| Formula | Space group | System | Functional | Result |
|---|---|---|---|---|
| scandium monosilicide | Cmcm | - | r²SCAN | E_f -0.83 eV/atom |
| Cs20Li2Cu8TiNb8MoTe40 | C2 | - | Slack's formula on r2SCAN's elastic constants | phonon thermal conductivity at T = 300 K (Slack model) 0.1 W/m·K |
| V36Au12C25 | P31m | compare: mixture | LDA against the same mixture relaxed again | LDA energy relative to the mixture of competing phases -19 meV per atom |
| Sr16AcBi7Sc7TaO48 | P-1 | - | HSE | E_f -2.55 eV/atom |